Calculated properties

P-doped Si (3.5×10¹⁴ cm⁻³)
functional: effective-mass theory with HSE06 parameters and dopant level, in ionisation statistics
T$_{freeze}$-out: 52.8 K

GaAs with 1×10¹³ cm⁻³ Ge at +0.3% strain
functional: effective-mass theory with HSE06 parameters and dopant level, in ionisation statistics
T$_{freeze}$-out: 36.9 K

B-doped Si (7×10¹³ cm⁻³) under +0.42% strain
functional: effective-mass theory with HSE06 parameters and dopant level, in ionisation statistics
T$_{freeze}$-out: 51.5 K